Simulation summary

[DFT-r2SCAN] AlP₃ in R-3m: nearest-neighbour spacing d(P–P) = 2.20 Å, Al–P nearest-neighbor distance = 2.49 Å
[DFT-r2SCAN] Hf₃Sc₄Zr in C2/m: D(E_F) = 1.37 per eV per atom
[r2SCAN+rVV10] Na3TlPa2Se6 in C2/m: electron effective mass for density of states calculations = 4.8 m_e, electron effective density of states (Nc) at 300 K = 2.6e+20 per cm³, energy difference from the first conduction band to the next with the same spin = 0.05 eV, density of states effective mass of holes = 19 m_e, N_v at 300 K = 2e+21 per cm³, energy offset ΔE to the next same-spin valence band = 0.05 eV
[DFT-r2SCAN] Ba3PtAl10O20 in C2/m: electron effective mass for density of states calculations = 20 m_e, electron effective density of states (Nc) at 300 K = 2.2e+21 per cm³, energy difference between the first and second conduction bands = 0.16 eV, effective mass of holes = 3.2 m_e, density of states effective mass of holes = 5.0 m_e, N_v at 300 K = 2.8e+20 per cm³
[DFT-HSE06] C₁₆H₁₄ in C2/c: theoretical smallest direct gap = 6.24 eV, theoretical band-gap energy (incl. SOC) = 6.17 eV
[DFT-HSE06] Br₆KYZn in P-31c: theoretical bandgap = 4.76 eV
[DFT-r2SCAN] Sr2AlRuO6 in Fm-3m: C11 = 323 GPa, C12 = 117 GPa, C44 = 125 GPa
[DFT-r2SCAN] CoCrRh₂ in I4/mmm: imaginary part of the dielectric constant due to interband transitions at 3 eV = 19, imaginary part of the dielectric constant due to interband transitions at 5 eV = 6.0
[DFT-r2SCAN] CuGe₄La₂Ni₃ in P-4m2: bulk elastic modulus = 117 GPa
[DFT-r2SCAN] CrMnFeGa in I-4m2: imaginary part of the dielectric constant due to interband transitions at 3 eV = 15, imaginary part of the dielectric constant due to interband transitions at 5 eV = 8.4
[DFT-r2SCAN] B₂CoNiSc in I-4m2: mean Bader atomic volume of scandium = 9.2 Å^3, mean Bader atomic volume of cobalt = 10.9 Å^3, mean Bader atomic volume of nickel = 11.0 Å^3, mean Bader atomic volume of boron = 9.5 Å^3
[DFT-r2SCAN] AlCa₂Zn in P4/mmm: D(E_F) = 0.53 per eV per atom
[DFT-r2SCAN] Ca2IrPt3Sn4 in P-4m2: imaginary part of the dielectric constant due to interband transitions at 3 eV = 7.5, imaginary part of the dielectric constant due to interband transitions at 5 eV = 7.0
[r2SCAN+rVV10 shifted to the HSE06 gap] RbAlBr4 in Pnma: photon energy at which the direct absorption coefficient reaches 1 μm⁻¹ = 5.79 eV, theoretical absorption onset relative to the band gap = 0.27 eV, photon energy at which the direct absorption coefficient reaches 10 μm⁻¹ = 6.44 eV, coefficient of direct absorption for 589 nm light = 0.00 per μm, limiting efficiency of a 0.5-micrometre-thick solar cell based on the direct absorption spectrum = 0.0 %
[DFT-r2SCAN] Rh₂Cm₅O₁₂ in C2/m: average QTAIM charge of Rh = 1.62 e, mean net atomic charge of curium from Bader analysis = 2.17 e, average QTAIM charge of O = -1.18 e
[DFT-HSE06] Na2PbHfTe4 in P2/m: theoretical smallest direct gap = 0.89 eV, theoretical band-gap energy (incl. SOC) = 0.61 eV, theoretical spin-orbit-corrected direct band-gap energy = 0.75 eV
[DFT-r2SCAN] Au₂IRb₅ in I4/mcm: Rb 4p electron count per atom (filled states) = 6.0, mean energy of the filled rubidium 4p states measured from the Fermi level = -13.47 eV, Au 5d electron count per atom (filled states) = 9.9, mean energy of the filled gold 5d states measured from the Fermi level = -4.14 eV, I 5p electron count per atom (filled states) = 5.7, mean energy of the filled iodine 5p states measured from the Fermi level = -4.77 eV
[r2SCAN+U] CrF₄Ga in C2/c: F 2p electron count per atom (filled states) = 5.6, VBM-referenced center of mass of the occupied F 2p partial DOS = -5.25 eV
[DFT-HSE06] AgCuGeHgSe₄ in I-4: theoretical bandgap = 0.42 eV
[DFT-r2SCAN] Au₂Mg₃Sn in P4/mmm: abs. cross section per particle volume (small sphere in water, 400–700 nm) = 11 μm²/μm³, abs. cross section per particle volume (small sphere in water, 700–1350 nm) = 1.5 μm²/μm³
[r2SCAN+rVV10] Cl₅NaPt in C2/c: average QTAIM charge of Na = 0.90 e, average QTAIM charge of Pt = 1.07 e, average QTAIM charge of Cl = -0.39 e
[r2SCAN+rVV10] C12H17ClN4O in P-1: magnitude of the Cl quadrupole coupling constant = 68.3 MHz, highest Cl NQR frequency = 34.4 MHz
[r2SCAN+rVV10] C₁₂H₁₀Cl₂N₂S₂ in P2₁/c: principal EFG component V_zz at the N site = -8.61 ×10²¹ V/m², N-site field-gradient asymmetry parameter = 0.21, magnitude of the N quadrupole coupling constant = 4.25 MHz, highest N NQR frequency = 3.41 MHz, principal EFG component V_zz at the S site = 17.1 ×10²¹ V/m², S-site field-gradient asymmetry parameter = 0.65
[DFT-r2SCAN] AuGa₈Mg₂ in P4/mmm: plasma energy = 7.53 eV, rms band velocity at the Fermi level = 10.5 ×10⁵ m/s, figure of merit ρ_0λ = 9.63 ×10⁻¹⁶ Ω m², lowest free-carrier plasma energy = 6.76 eV, maximum plasma frequency = 7.88 eV, resistivity–mean free path product along the best axis = 8.97 ×10⁻¹⁶ Ω m²